DFT results

We ran r2SCAN on HSE06 geometries on the complex formed by a S-for-O substitution and a Cu-for-Zn substitution (S_O–Cu_Zn) in B4 zinc oxide (charge +2, spin 1/2, about C1 symmetry, nucleus: S with 1 O at 1.65 Å, 1 Cu at 2.18 Å and 2 Zn at 2.38 to 2.41 Å, part of the defect, 2.18 Å from the atom with the most spin) (remark: the isotropic part lacks core polarization) and found that its isotropic hyperfine parameter a for ³³S is 46.4 MHz and its b(³³S) [A∥ = a + 2b] is 24.9 MHz.
We ran DD-PBE0 on HSE06 geometries on Al on Hf's site next to S on O's site in monoclinic HfO2 (P21/c) (charge 0, spin 1/2, on the O site with 3 Hf at a mean 2.08 Å, about C1 symmetry, nucleus: S with 1 Al at 2.25 Å, 1 O at 2.28 Å and 3 Hf at 2.56 to 3.02 Å, part of the defect and with the most spin) (remark: this charge is never the stable one; the isotropic part lacks core polarization) and found that its isotropic hyperfine parameter a for ³³S is 52.1 MHz and its b(³³S) [A∥ = a + 2b] is 48.1 MHz.
When S on Si's site next to interstitial N in diamond cubic Si (Fd-3m) (charge 0, spin 1/2, about Cs symmetry, nucleus: S with 3 Si at 2.30 to 2.34 Å, part of the defect, 2.34 Å from the atom with the most spin) is calculated with PBEsol on HSE06 geometries (remark: the cell is far too small for this state; the isotropic part lacks core polarization), the isotropic hyperfine parameter a for ³³S is 108 MHz and the b(³³S) [A∥ = a + 2b] is 1.62 MHz.